formula, system, method, remark, isotropic ¹⁷⁷Hf hyperfine coupling a [MHz], axial ¹⁷⁷Hf hyperfine coupling b (A∥ = a + 2b) [MHz]
baddeleyite-type HfO2, "complex formed by an interstitial N atom and Nb replacing Hf (N(i)–Nb(Hf)), charge +1, spin 1/2, about C1 symmetry, nucleus: Hf with 6 O at 2.03 to 2.24 Å and 1 N at 2.21 Å, 2.21 Å from the atom with the most spin", DD-PBE0 on HSE06 geometries, hardly checked against measurements for such a metal; this charge is never the stable one; the isotropic part lacks core polarization, 7.75, 1.45